[transition-state theory on rev-vdW-DF2//r2SCAN+rVV10] clean Cu(111) surface, reaction Hf(NEtMe)4 → C12H31HfN4* + H* (by C-H scission; Hf(NEtMe)4 = tetrakis(ethylmethylamido)hafnium), 1.48 nm² cell, gas at 10 Pa (remark: this method missed its lab check on sticking probabilities; assumes that the H is carried off; with estimated vibrations): log10 of the net rate per site in s⁻¹, ignoring competing reactions (150 °C) = 4.1, log10 of the net rate per site in s⁻¹, ignoring competing reactions (250 °C) = 3.6, log10 of the net rate per site in s⁻¹, ignoring competing reactions (350 °C) = 2.6, log10 of the net rate per site in s⁻¹, ignoring competing reactions (450 °C) = 1.7
[transition-state theory on r2SCAN+rVV10] amorphous SiO2 with 4.1×10¹⁴ OH/cm², reaction O-H* + Si2Cl6 → O-Si(SiCl3)Cl2* + HCl at a full inhibitor layer of (dimethylamino)trimethylsilane (bound by SiMe3(NMe2) + H* → SiC3H9* + C2H7N; 2.8 per nm²), 1.45 nm² cell, gas at 10 Pa (remark: not checked against measurements; one patch of a glass that a learned potential made; the slab has a lower form; with estimated vibrations): log10 of the net rate per site in s⁻¹, ignoring competing reactions (250 °C) = -20.9, log10 of the net rate per site in s⁻¹, ignoring competing reactions (400 °C) = -16.6, log10 of the net rate per site in s⁻¹, ignoring competing reactions (550 °C) = -13.8
[transition-state theory on rev-vdW-DF2//r2SCAN+rVV10] amorphous HfO2 with 6.7 OH per nm², reaction [C4H9S]* + Hf(MeCp)2Me(OMe) → Me* + [C4H9S]Hf(MeCp)2(OMe) (Hf(MeCp)2Me(OMe) = methoxo(methyl)bis(methylcyclopentadienyl)hafnium) at a full inhibitor layer of butanethiol (bound by BuSH + OH* → C4H9S* + H2O; 3.3 per nm²), less one molecule per cell,, 1.19 nm² cell, gas at 10 Pa (remark: not checked against measurements; one patch of a glass that a learned potential made; with estimated vibrations): log10 of the net rate per site in s⁻¹, ignoring competing reactions (150 °C) = -13.6, log10 of the net rate per site in s⁻¹, ignoring competing reactions (250 °C) = -11.8, log10 of the net rate per site in s⁻¹, ignoring competing reactions (350 °C) = -10.6
[transition-state theory on rev-vdW-DF2//r2SCAN+rVV10] bare W(110), reaction AlMe2(OiPr) → AlMe(OiPr)* + Me* (AlMe2(OiPr) = isopropoxodimethylaluminium) at a full inhibitor layer of acetic acid (bound by AcOH → C2H3O2* + ½ H2; 7.4 per nm²), less one molecule per cell,, 1.48 nm² cell, gas at 10 Pa (remark: not checked against measurements; from a constrained structure, not a true saddle; the inhibitors move aside, over an unknown barrier; with estimated vibrations): log10 of the net rate per site in s⁻¹, ignoring competing reactions (150 °C) = -19.9, log10 of the net rate per site in s⁻¹, ignoring competing reactions (250 °C) = -16.6, log10 of the net rate per site in s⁻¹, ignoring competing reactions (350 °C) = -14.4
[transition-state theory on r2SCAN+rVV10] TiN(111) covered by a complete O layer continuing the N sublattice, with H on one third of the O atoms, reaction O-H* + Hf(NO3)4 → O-Hf(NO3)3* + HNO3, 0.93 nm² cell, gas at 10 Pa (remark: this method missed its lab check on sticking probabilities; a lower path may exist; includes a rearrangement of the surface): log10 of the net rate per site in s⁻¹, ignoring competing reactions (150 °C) = -1.8, log10 of the net rate per site in s⁻¹, ignoring competing reactions (250 °C) = 1.1, log10 of the net rate per site in s⁻¹, ignoring competing reactions (350 °C) = 2.1, log10 of the net rate per site in s⁻¹, ignoring competing reactions (450 °C) = 1.5
[transition-state theory on rev-vdW-DF2//r2SCAN+rVV10] clean Ru(0001) surface, reaction MoCl5 → MoCl4* + Cl* at a full inhibitor layer of acetylacetone (enol) (bound by Hacac → C5H7O2* + ½ H2; 2.5 per nm²), less one molecule per cell,, 1.57 nm² cell, gas at 10 Pa (remark: not checked against measurements; its electronic state is in doubt; with estimated vibrations): log10 of the net rate per site in s⁻¹, ignoring competing reactions (250 °C) = 4.1, log10 of the net rate per site in s⁻¹, ignoring competing reactions (400 °C) = 4.1, log10 of the net rate per site in s⁻¹, ignoring competing reactions (550 °C) = 4.0
[transition-state theory on rev-vdW-DF2//r2SCAN+rVV10] bare C54-phase TiSi2(001), reaction Hf(OtBu)4 → Hf(OtBu)3* + OtBu* (Hf(OtBu)4 = tetrakis(tert-butoxo)hafnium), 1.57 nm² cell, gas at 10 Pa (remark: this method missed its lab check on sticking probabilities; the product can fall back, so it assumes a further step that takes 1 s; the saddle may be that of another motion; the slab has a lower form): log10 of the net rate per site in s⁻¹, ignoring competing reactions (150 °C) = 2.1, log10 of the net rate per site in s⁻¹, ignoring competing reactions (250 °C) = 2.1, log10 of the net rate per site in s⁻¹, ignoring competing reactions (350 °C) = 2.1, log10 of the net rate per site in s⁻¹, ignoring competing reactions (450 °C) = 2.1
[transition-state theory on optB88-vdW//r2SCAN+rVV10] clean Mo(110) surface, reaction MoO2Cl2 → MoO2Cl2* (between the inhibitors) at a full inhibitor layer of trimethoxy(propyl)silane (bound by Si(nPr)(OMe)3 → SiC5H13O2* + CH2O* + ½ H2; 2.0 per nm²), 1.54 nm² cell, gas at 10 Pa (remark: not checked against measurements; from a constrained structure, not a true saddle; the adsorbed precursor is ionized, so this holds only at about one per cell; the top may be a constrained point on the way into the layer; with estimated vibrations): log10 of the net rate per site in s⁻¹, ignoring competing reactions (250 °C) = 4.2, log10 of the net rate per site in s⁻¹, ignoring competing reactions (400 °C) = 4.2, log10 of the net rate per site in s⁻¹, ignoring competing reactions (550 °C) = 4.1
[transition-state theory on optB88-vdW//r2SCAN+rVV10] amorphous Si3N4 with 4.3 NH2 and 4.3 NH per nm², reaction CHO2* + H* → HCOOH at a full inhibitor layer of HCOOH (bound by HCOOH + NH2* → CHO2* + NH3; 4.3 per nm²), 1.16 nm² cell (remark: r2SCAN+rVV10 missed its lab check on layers' densities and losses; its edge-sharing tetrahedra may be unusually reactive; no saddle was found; one patch of a glass that a learned potential made; the loss may only thin the layer; the slab has a lower form; with estimated vibrations): log10 of the net rate per site in s⁻¹, ignoring competing reactions (150 °C) = -37.4, log10 of the net rate per site in s⁻¹, ignoring competing reactions (250 °C) = -27.0, log10 of the net rate per site in s⁻¹, ignoring competing reactions (350 °C) = -20.1, log10 of the net rate per site in s⁻¹, ignoring competing reactions (450 °C) = -15.0
[transition-state theory on optB88-vdW//r2SCAN+rVV10] clean Co(0001) surface, reaction [C5H14NSi]* + Hf(NMe2)4 → NMe2* + [C5H14NSi]Hf(NMe2)3* (Hf(NMe2)4 = tetrakis(dimethylamido)hafnium) at a full inhibitor layer of (dimethylamino)trimethylsilane (bound by SiMe3(NMe2) → SiC5H14N* + ½ H2; 2.0 per nm²), less one molecule per cell,, 1.47 nm² cell, gas at 10 Pa (remark: not checked against measurements; a structure isn't fully relaxed; from a constrained structure, not a true saddle; the final products' energy is unknown; with estimated vibrations): log10 of the net rate per site in s⁻¹, ignoring competing reactions (150 °C) = -14.8, log10 of the net rate per site in s⁻¹, ignoring competing reactions (250 °C) = -12.7, log10 of the net rate per site in s⁻¹, ignoring competing reactions (350 °C) = -11.5
[transition-state theory on optB88-vdW//r2SCAN+rVV10] Cu2O(100) with 5.6 bridging OH per nm² (a model of copper's native oxide), reaction O-H* + MoCl5 → O-MoCl4* + HCl at a full inhibitor layer of butylphosphonic acid (bound by BuPO3H2 + OH* → PC4H10O3* + H2O; 5.6 per nm²), less one molecule per cell,, 1.43 nm² cell, gas at 10 Pa (remark: not checked against measurements; a higher saddle may lie on the way; a surface atom is drawn up, over an unknown barrier; an unconfirmed saddle; its electronic state is in doubt; the adsorbed precursor is ionized, so this holds only at about one per cell; the reference layer relaxed to a lower form; with estimated vibrations): log10 of the net rate per site in s⁻¹, ignoring competing reactions (250 °C) = -4.9, log10 of the net rate per site in s⁻¹, ignoring competing reactions (400 °C) = -3.2, log10 of the net rate per site in s⁻¹, ignoring competing reactions (550 °C) = -2.1
[transition-state theory on rev-vdW-DF2//r2SCAN+rVV10] hydroxylated monoclinic ZrO2(-111) facet bearing 4.5 bridging OH groups per square nanometer, reaction [C2H3O2]* + Ru(tmm)(CO)3 → [C2H3O2]Ru(tmm)(CO)2* + CO (Ru(tmm)(CO)3 = tricarbonyl(trimethylenemethane)ruthenium) at a full inhibitor layer of acetic acid (bound by AcOH + OH* → C2H3O2* + H2O; 4.5 per nm²), 1.33 nm² cell, gas at 10 Pa (remark: not checked against measurements; with estimated vibrations): log10 of the net rate per site in s⁻¹, ignoring competing reactions (150 °C) = -19.8, log10 of the net rate per site in s⁻¹, ignoring competing reactions (250 °C) = -16.2, log10 of the net rate per site in s⁻¹, ignoring competing reactions (350 °C) = -13.7
[transition-state theory on ωB97M-V//r2SCAN+rVV10] amorphous TiO2 with 4.1 OH per nm², reaction C2H5O* + H2 → EtOH + H* at a full inhibitor layer of ethanol (bound by EtOH + OH* → C2H5O* + H2O; 4.1 per nm²), 1.46 nm² cell, gas at 10 Pa (remark: r2SCAN+rVV10 missed its lab check on layers' densities and losses; one patch of a glass that a learned potential made; the loss may only thin the layer): log10 of the net rate per site in s⁻¹, ignoring competing reactions (150 °C) = -14.5, log10 of the net rate per site in s⁻¹, ignoring competing reactions (250 °C) = -11.3, log10 of the net rate per site in s⁻¹, ignoring competing reactions (350 °C) = -9.1, log10 of the net rate per site in s⁻¹, ignoring competing reactions (450 °C) = -7.5
[transition-state theory on optB88-vdW//r2SCAN+rVV10] model ruthenium native oxide, disordered RuO2 on Ru(0001), OH density 3.8 per nm², reaction O-H* + SiMe3(NMe2) → O-SiMe3* + HNMe2 (SiMe3(NMe2) = (dimethylamino)trimethylsilane), 1.57 nm² cell, gas at 10 Pa (remark: r2SCAN+rVV10 missed its lab check on sticking probabilities; a structure isn't fully relaxed; includes a change of the surface's moments; includes a rearrangement of the surface; its electronic state is in doubt; one patch of a glass that a learned potential made; other bonds change too; with estimated vibrations): log10 of the net rate per site in s⁻¹, ignoring competing reactions (150 °C) = 3.9, log10 of the net rate per site in s⁻¹, ignoring competing reactions (250 °C) = 3.6, log10 of the net rate per site in s⁻¹, ignoring competing reactions (350 °C) = 3.0, log10 of the net rate per site in s⁻¹, ignoring competing reactions (450 °C) = 2.6
[transition-state theory on ωB97M-V//r2SCAN+rVV10] amorphous Al2O3 with 7.2 OH per nm², reaction AlMe3 → AlMe2* + Me* (AlMe3 = trimethylaluminium) at a full inhibitor layer of aniline (bound by aniline + OH* → C6H6N* + H2O; 4.5 per nm²), 1.11 nm² cell, gas at 10 Pa (remark: not checked against measurements; from a constrained structure, not a true saddle; in the adsorbed product the ligand only bridges to the surface; one patch of a glass that a learned potential made; the product can fall back, so it assumes a further step that takes 1 s; the slab has a lower form; with estimated vibrations): log10 of the net rate per site in s⁻¹, ignoring competing reactions (150 °C) = -29.6, log10 of the net rate per site in s⁻¹, ignoring competing reactions (250 °C) = -26.9, log10 of the net rate per site in s⁻¹, ignoring competing reactions (350 °C) = -25.1